cubic La₂InGa(110) surface (No. 225), 13.5 Å slab | PBEsol | theoretical E_gap 0.00 eV